crystal  space group  theory  result
SrPd2As  Pnma  r2SCAN  magnitude of e²qQ/h at the As site 65.2 MHz; max. NQR freq. (As) 37.2 MHz
hexagonal BaGaGe (barium gallium germanide)  No. 187  r2SCAN  magnitude of e²qQ/h at the Ga site 6.37 MHz; max. NQR freq. (Ga) 3.18 MHz; main component V_zz of the EFG tensor at Ge -6.01 ×10²¹ V/m²; EFG asymmetry (Ge) 0.00; magnitude of e²qQ/h at the Ge site 28.5 MHz; max. NQR freq. (Ge) 4.75 MHz